First-principles data

crystal, space group, system, functional, vF (Fermi-surface average) [×10⁵ m/s]
B2 CdSc, -, r2SCAN-optimized geometry, r2SCAN with spin–orbit coupling, 4.66
Ga2NiSc, #63, "structure optimized with r2SCAN, axes chosen so that b > c > a", r2SCAN with spin–orbit coupling, 5.43
Tl9Pd13, #164, r2SCAN-optimized geometry, r2SCAN with spin–orbit coupling, 4.72
CdTi2, #139, r2SCAN-optimized geometry, r2SCAN with spin–orbit coupling, 4.22
Rh3Ti, #221, r2SCAN-optimized geometry, r2SCAN, 5.56
Nb3AsTe3, #176, r2SCAN-optimized geometry, LAK, 2.84
PtLu2, #62, "structure optimized with r2SCAN, axes chosen so that c > a > b", r2SCAN, 2.76
Ga6Y, #125, r2SCAN-optimized geometry, LAK, 11.2
NiZr2P2, #194, r2SCAN-optimized geometry, r2SCAN with spin–orbit coupling, 5.11
InPt2Y, #194, r2SCAN-optimized geometry, LAK, 6.31
ScPtIn, P-62m, r2SCAN structure, r2SCAN, 4.40
full-Heusler SnNi2Lu, -, r2SCAN-optimized geometry, r2SCAN, 4.29
Ga5Pd13, #12, "relaxed using the r2SCAN functional, b the shortest axis and a the longest", r2SCAN, 6.04
PdScGe, #189, r2SCAN-optimized geometry, HSE06, 5.16
Zn3Ni2Ge, #227, r2SCAN-optimized geometry, PBEsol, 6.16
filled skutterudite LaOs4P12, Im-3, r2SCAN structure, LAK, 2.63
Ti2GeC MAX phase, #194, r2SCAN-optimized geometry, LAK, 5.83
Ga8CoY2, #123, r2SCAN-optimized geometry, PBEsol, 7.25
RuLaSi2, #11, "structure optimized with r2SCAN, axes chosen so that c > a > b", LAK, 5.16
Sn2Zn2Ba, #129, r2SCAN-optimized geometry, LAK, 10.6
Al2Li3, #166, r2SCAN-optimized geometry, HSE06, 10.7
MnP-type ZrTe, Pnma, "r2SCAN structure, axes b < c < a", r2SCAN with spin–orbit coupling, 3.32
RhTiSi, #62, "structure optimized with r2SCAN, axes chosen so that c > a > b", r2SCAN with spin–orbit coupling, 2.18
Ta5N6, #193, r2SCAN-optimized geometry, LAK, 3.43